Simulation summary

α-cristobalite SiO2(101) with NH2 at an areal density of 4.9 × 10¹⁴ cm⁻², reaction N-H* + SiCl4 → N-SiCl3* + HCl (first ligand exchange), 1.63 nm² cell by transition-state theory on HSE06-D3(BJ)//r2SCAN+rVV10 with a ωB97M-V cluster correction (remark: r2SCAN+rVV10 missed its lab check on barriers; the surface is metastable, as it has a lower form) => base-10 logarithm of the forward reaction rate (s⁻¹ per vacant site) for the gaseous reactant at 1 Torr and 100 °C 2.7, base-10 logarithm of the forward reaction rate (s⁻¹ per vacant site) for the gaseous reactant at 1 Torr and 200 °C 2.3, base-10 logarithm of the forward reaction rate (s⁻¹ per vacant site) for the gaseous reactant at 1 Torr and 300 °C 2.0, base-10 logarithm of the forward reaction rate (s⁻¹ per vacant site) for the gaseous reactant at 1 Torr and 400 °C 1.8, log10 of the rate constant (s⁻¹) for reaction from the adsorbed state at 100 °C 9.5, log10 of the rate constant (s⁻¹) for reaction from the adsorbed state at 200 °C 10.2
Si(100)-(2×1) surface with every surface dimer terminated by one H per atom, etch step (*Si)2Si(OH)2 + HF(g) → (*Si)SiF(OH)2 + *SiH (HF breaking the Si-Si back bond; once the site has reacted with 1 H2O), 1.18 nm² cell by transition-state theory on RPBE//r2SCAN+rVV10 (remark: r2SCAN+rVV10 missed its lab check on barriers) => log10 of the rate per vacant site in s⁻¹ for barrier crossing from the gas phase, 1 Torr and 25 °C -20.2, log10 of the rate per vacant site in s⁻¹ for barrier crossing from the gas phase, 1 Torr and 250 °C -10.5, log10 of the rate per vacant site in s⁻¹ for barrier crossing from the gas phase, 1 Torr and 600 °C -5.2
F/NH-terminated β-Si3N4(0001) (6.0 F/nm², 6.0 NH/nm²), etch step (*N)2(*NH)SiF + HF(g) → (*N)2SiF2···*NH2 (HF adding across the Si-N back bond (to *NH)), 1.50 nm² cell by transition-state theory on HSE06-D3(BJ)//r2SCAN+rVV10 (remark: r2SCAN+rVV10 missed its lab check on barriers) => base-10 logarithm of the reaction rate in s⁻¹ per unoccupied site, starting from the gaseous reactant at 1 Torr and 25 °C -15.7, base-10 logarithm of the reaction rate in s⁻¹ per unoccupied site, starting from the gaseous reactant at 1 Torr and 250 °C -8.0, base-10 logarithm of the reaction rate in s⁻¹ per unoccupied site, starting from the gaseous reactant at 1 Torr and 600 °C -3.9, log10 of the rate constant in s⁻¹ for reaction from the adsorbed state at 25 °C -9.2
Si0.5Ge0.5(100)(2×1) with one H per dimer atom, etch step (*Ge)2(*GeH)SiF + HF(g) → (*Ge)2SiF2 + *GeH2 (HF breaking the Si-Ge dimer bond), at a site where one Si atom starts bonded to F at 1.61, Ge at 2.38, Ge at 2.39, Ge at 2.45 Å, 1.22 nm² cell by transition-state theory on RPBE//r2SCAN+rVV10 (remark: r2SCAN+rVV10 missed its lab check on barriers; one random arrangement of the alloy) => log10 of the rate per vacant site in s⁻¹ for barrier crossing from the gas phase, 1 Torr and 25 °C -18.8, log10 of the rate per vacant site in s⁻¹ for barrier crossing from the gas phase, 1 Torr and 250 °C -9.3, log10 of the rate per vacant site in s⁻¹ for barrier crossing from the gas phase, 1 Torr and 600 °C -4.2
pristine amorphous HfO2 surface, etch step *HfF + HF(g) → *HfF-F + H (on 1 O) (HF splitting its H-F bond; once the site has reacted with 1 HF), 1.19 nm² cell by transition-state theory on ωB97M-V//r2SCAN+rVV10 (remark: not checked against measurements; one patch of a glass that a learned potential made) => log10 of the rate per vacant site in s⁻¹ for barrier crossing from the gas phase, 1 Torr and 250 °C 4.1, log10 of the rate per vacant site in s⁻¹ for barrier crossing from the gas phase, 1 Torr and 600 °C 3.5, log10 of the rate constant (s⁻¹) from the adsorbed state at 25 °C 6.0, log10 of the rate constant (s⁻¹) from the adsorbed state at 250 °C 8.6, log10 of the rate constant (s⁻¹) from the adsorbed state at 600 °C 9.9
Ge(111), with one Cl on each top Ge atom, etch step (*Ge)3GeCl + H2O(g) → (*Ge)3Ge(OH) + HCl(g) (H2O replacing Cl), 1.25 nm² cell by transition-state theory on HSE06-D3(BJ)//r2SCAN+rVV10 (remark: r2SCAN+rVV10 missed its lab check on barriers) => base-10 logarithm of the reaction rate in s⁻¹ per unoccupied site, starting from the gaseous reactant at 1 Torr and 25 °C -12.3, base-10 logarithm of the reaction rate in s⁻¹ per unoccupied site, starting from the gaseous reactant at 1 Torr and 250 °C -6.4, base-10 logarithm of the reaction rate in s⁻¹ per unoccupied site, starting from the gaseous reactant at 1 Torr and 600 °C -3.2, log10 of the rate constant in s⁻¹ for reaction from the adsorbed state at 25 °C -5.9